Calculated properties

crystal  case  functional  remark  result
β-Si3N4  substitutional Ge on the N site (GeN), charge +2, spin 1/2, on the N site with 3 Si at a mean 1.73 Å, about C1 symmetry, nucleus: Si with 3 N at 1.69 to 1.72 Å and 1 Ge at 2.23 Å, 2.23 Å from the atom with the most spin  r2SCAN on HSE06 geometries  this charge is never the stable one; the isotropic part lacks core polarization  isotropic hyperfine constant a(²⁹Si) -16.1 MHz; anisotropic part b of the silicon-29 hyperfine interaction (where A∥ = a + 2b) -3.84 MHz
pseudomorphic Os overlayer on single-layer MoS2  -  r2SCAN+rVV10  -  misfit strain εm of the film, referenced to its own hcp (0001) (tensile positive) 16.2 %
the gas-phase dissociation Si(nPr)(OMe)⁺ → Si(OMe) + nPr⁺ (rearranged)  -  ωB97M-V//ωB97X-D3(BJ)  not checked against measurements  dissociation energy at 0 K 2.47 eV
amorphous Al2O3 with 7.2 OH/nm²  reaction O-H* + Mo(MeCp)(CO)2(NO) → O-Mo(CO)2(NO)* + MeCpH (Mo(MeCp)(CO)2(NO) = dicarbonyl(methylcyclopentadienyl)(nitrosyl)molybdenum), 1.11 nm² surface unit cell  rev-vdW-DF2//r2SCAN+rVV10  r2SCAN+rVV10 missed its lab check on barriers; a higher saddle may lie on the way; crowded by its periodic images; one patch of a glass that a learned potential made; the slab has a lower form  activation barrier from the adsorbed state 1.24 eV; ETS relative to the separated reactants 0.30 eV
amorphous In-Ga-Zn oxide (In:Ga:Zn = 1:2:1)  Zn atom (bonded to 3 O; to 4 O without the defect; 1.51 Å from the defect) at an O vacancy (charge 0; the missing O was bonded to 1 Ga and 3 Zn; nearest metals Zn at 1.5 Å, Zn at 1.6 Å, Zn at 1.6 Å, Ga at 2.7 Å and In at 3.5 Å)  LAK on r2SCAN geometries  such values missed their lab check; a learned potential made the glass; the sign means little, as η is near 1  ⁶⁷Zn quadrupole coupling constant (C_Q) 22.0 MHz
gaseous [Y(tBu)3]2  -  PBE0-D3(BJ)  -  magnitude of the dipole moment 0.94 D; highest occupied molecular orbital (HOMO) energy -5.32 eV; calculated HOMO/LUMO gap, ΔEH-L 4.89 eV; ZPE 1886.5 kJ/mol; standard absolute molar entropy, 298 K 957 J/(mol K); harmonic wavenumber of the strongest infrared band 2951 cm^-1
Mg and Ti co-doped wurtzite AlN (16.7% and 16.7% of cation sites, respectively)  (0001) layer biaxially strained by -3%, one Al32Mg8Ti8N48 quasirandom cell, no configurational averaging  DFT (LDA)  not checked against measurements  unit-cell parameter a 3.073 Å; c lattice parameter 5.096 Å
monoclinic HfO2  substitutional Ag on the Hf site (AgHf), N↑ − N↓ equivalent to 1 μB at q = +2 and 0 μB at q = +1, higher-lying local minimum at q = +1  DD-r2SCAN  from an extrapolated curve; such values missed their lab check  reorganization energy in charge state +2, from the optimized geometry of charge state +1 1.11 eV; Huang–Rhys factor S for relaxation in charge state +2 from the geometry of charge state +1 34
pristine W(110)  inhibitor layer of aniline (bound by aniline → C6H6N* + ½ H2), 1.48 nm² surface unit cell  rev-vdW-DF2//r2SCAN+rVV10  r2SCAN+rVV10 missed its lab check on layers' densities and losses; the full layer's count is a toss-up  saturation coverage, until sites run out or further molecules gain over 2.0 eV less than the first 2.7 molecules per nm²
rutile (TiO2)_12 cell with Sc occupying 3 of the Ti sites and 1 of the interstitial sites  most stable of the configurations tested, unstressed, P1 space group  HSE06 on r2SCAN+rVV10 geometries  not checked against measurements; the rutile cell can't hold a distortion that may lower it  calculated band-gap energy 4.0 eV
In-Zn-O in the amorphous phase (In:Zn at. ratio 2:1)  O atom (bonded to 3 In and 1 Zn; 3.05 Å from the defect) at an O vacancy holding one H (charge -1; as H on metal; the missing O was bonded to 3 In and 1 Zn; nearest metals Zn at 1.8 Å, In at 1.8 Å, In at 2.2 Å, Zn at 2.9 Å and In at 3.2 Å)  DFT (r2SCAN)  such values missed their lab check; a learned potential made the glass; it may ionize in a larger cell; metals trap two of the electrons, and in HSE06 such forms are almost never as stable as charge +1; the sign means little, as η is near 1  ¹⁷O quadrupolar coupling constant C_Q 2.00 MHz; quadrupolar asymmetry parameter ηQ 0.92
gas-phase ion-pair formation e⁻ + SbMe2(iPr) → SbMe2⁻ + iPr⁺ + e⁻  -  CCSD(T)//ωB97X-D3(BJ)  not checked against measurements  thermochemical threshold Eth(0 K) 8.79 eV
hydrated C3H3N2⁻ ion in solution  singlet; ligand, in any protonation state: imidazole  ωB97M-V/SMD//B3LYP-D4 with no outer waters  -  IAO charge on the most negative donor atom -0.58 e
monoclinic ZrO2  pair made of the H interstitial and substitutional N on the O site (H_i–N_O), charge -1, spin 1/2, on the O site with 3 Zr at a mean 2.09 Å, about C1 symmetry, nucleus: Zr with 7 O at 2.03 to 2.30 Å, 3.97 Å from the atom with the most spin  DD-PBE0 on HSE06 geometries  this charge is never the stable one  atomic spin population (Voronoi partitioning) 0.027 electrons
amorphous SiO2 with 4.1 OH/nm²  reaction [C4H10O2Si]H* + MoCl5 → [C4H10O2Si]MoCl4* + HCl at a full inhibitor layer of butyltrihydroxysilane (bound by Si(nBu)(OH)3 + H* → SiC4H11O2* + H2O; 2.8 per nm²), 1.45 nm² periodic slab, gas held at 10 Pa  transition-state theory on HSE06-D3(BJ)//r2SCAN+rVV10  not checked against measurements; one patch of a glass that a learned potential made; the separated products may be too high; the slab has a lower form; with estimated vibrations  Arrhenius activation energy for product desorption into the gas phase at 400 °C 0.21 eV; log10 of the desorption rate constant of the gaseous product in s⁻¹ at 400 °C 12.8
pair of neutral Tc and Te atoms in vacuum  lowest-energy state found, zero impact parameter, as a function of c.m. collision energy  scalar-relativistic r2SCAN  not checked against measurements  distance of closest approach at 300 eV 0.964 Å; distance of closest approach at 1000 eV 0.709 Å; distance of closest approach at 3000 eV 0.510 Å